First-principles data

With DFT (r2SCAN), we obtain for Mg_Al at the (112) APB in ruthenium aluminide (Pm-3m) (1/2[11-1] shift, after a sideways translation away from the ideal geometry) a QTAIM charge of Mg in the site adjacent to the fault plane of 1.59 e, a nearest-neighbour distance of Mg at the site closest to the fault plane of 2.583 Å, a magnesium Bader net charge away from the fault (bulk-like site) of 1.60 e, a nearest-neighbor distance of Mg far from the fault of 2.629 Å and a relaxation volume Ω_rel in the bulk-like region distant from the fault of 3.0 Å^3.
Calculations on F adatom on NH2/H-terminated Si(100)-(2×1) (one of each per dimer, all NH2 on the same side of the row) (0.85 adsorbates per nm²) with r2SCAN+rVV10 (remark: not checked against measurements; a bond of the surface opens) yield an adsorption energy E_ads (negative = exothermic) of -3.98 eV and a ΔE_ads relative to ½ F2(g) of -3.12 eV.
With harmonic transition-state theory on optB88-vdW//rev-vdW-DF2, we obtain for the bond scission of adsorbed Al(CH3)I that gives Al(CH3)* and I* on molybdenum (321) (remark: the same calculation in rev-vdW-DF2 missed its lab check on barriers; no saddle, as the path falls straight to the products; a reactant or product has no intact minimum) a log10(k_rev/s⁻¹) at 300 °C, per site at unit coverages of 12.3.
Calculations on the Mg interstitial in 2H-molybdenum ditelluride with r2SCAN+rVV10 (remark: a lower state may be missing) yield a no. of unpaired e⁻ (charge +2) of 0.0, a no. of unpaired e⁻ (charge +1) of 1, a no. of unpaired e⁻ (charge 0) of 0.0 and a Mg local moment for q = +1 (PAW sphere) of 0.04 Bohr magnetons.
Calculations on a vacancy–F defect pair (V_Ga–F_N) in hexagonal gallium(III) nitride (charge +2, spin 3/2, about Cs symmetry, nucleus: Ga with 4 N at 1.93 to 1.94 Å, 1.93 Å from the atom with the most spin) with DD-PBE0 on HSE06 geometries (remark: a state with opposed spins is lower; the ground state is unsure) yield a nuclear quadrupole coupling constant (NQCC) of gallium-69 of 7.56 MHz and a Voronoi spin population of the atom of -0.004 electrons.
With transition-state theory on r2SCAN+rVV10, we obtain for the reaction Si-N + H2O → Si-OH + H-N of one molecule with one Si-N bond in amorphous SiOCN with 11 at.% H (Si40O40N18C10H14 model) (attack at Si bearing 2 O and 2 N, on one 1.75 Å bond picked for its low-lying product, the leaving N shared by 3 Si at 125° and 126° to the bond) (remark: not checked against measurements; the glass is a bond-switching model; no tunnelling or back reaction) a log10 of the frequency factor in s⁻¹ at 25 °C, zero-point term included of 13.2, a log₁₀ k (k in s⁻¹, from the reactant complex, 400 °C) of -0.7, a log10(r/s⁻¹) for the per-bond rate r at 400 °C and an equilibrium gas pressure of 1 bar of -2.6, a log10 of the frequency factor in s⁻¹ at 400 °C, zero-point term included of 12.1, a log₁₀ k (k in s⁻¹, from the reactant complex, 900 °C) of 4.4 and a log10(r/s⁻¹) for the per-bond rate r at 900 °C and an equilibrium gas pressure of 1 bar of 0.8.
With rev-vdW-DF2, we obtain for the sublimation 1/2 Zn2(S2CNEt2)2(Et)2(s) → ZnC7H15NS2(g) (molecular solid, space group: P21/c, formula units per primitive cell: 2) (remark: this method missed its lab check on differences between like compounds; this functional's sublimation energies depend on the pseudopotentials) an E_sub (no ZPE or thermal corrections) of 123.6 kJ/mol and an enthalpy of sublimation at 298 K of 120.2 kJ/mol.
Calculations on an unsupported 1.08-nm-thick nanosheet with (111) faces, made of rhodium silicide (P2_13) (16 atomic layers thick, inequivalent surfaces, Rh termination on top, cleaved 0.81 Å above the next Si plane) with PBEsol on rescaled r2SCAN geometries (remark: not checked against measurements) yield an energy per atom relative to the bulk crystal at 0 K of 0.325 eV/atom and a (E − E_bulk)/A at 0 K (A the nominal surface area) of 2.20 J/m^2.
With PBEsol on rescaled r2SCAN geometries, we obtain for a free-standing 1.23 nm thick (111) film of CoSi2 (Fm-3m) (12 atomic layers, both faces Si-terminated and cut 0.77 Å above the next Co layer, with 8.2 N atoms/nm² adsorbed in an ordered layer on the top face) (remark: not checked against measurements) a [E(slab + n N) − E(slab) − (n/2) E(N2)]/n without ZPE of 1.01 eV.
Calculations on an isolated pair of neutral H and Li atoms (lowest electronic state found, head-on collision, by centre-of-mass energy) with scalar-relativistic ωB97M-V (remark: not checked against measurements) yield a distance of closest approach r0 at E = 1 eV of 0.927 Å, a distance of closest approach r0 at E = 3 eV of 0.827 Å, a distance of closest approach r0 at E = 10 eV of 0.629 Å, a distance of closest approach r0 at E = 30 eV of 0.3911 Å, a distance of closest approach r0 at E = 100 eV of 0.1928 Å and a distance of closest approach r0 at E = 300 eV of 0.0944 Å.
With DFT (PBEsol), we obtain for zinc blende GaN with Zr on 18.8% of the cation sites and compensating vacancies on 6.25% of the cation sites (stress-free, one quasi-random Ga36Zr9N48 cell) (remark: not checked against measurements) an a-axis lattice constant of 4.563 Å.
Calculations on an adlayer of Me-amd on Al-terminated θ-CuAl2(001) (1.83 nm² cell, Me-amd: N,N'-dimethylacetamidinate) with rev-vdW-DF2 (remark: the surface itself rearranges; a forced packing, past saturation) yield a work function at a coverage of 4.4 per nm² of 1.83 eV and a mean Bader charge per adsorbate at 4.4 per nm² of -1.00 e.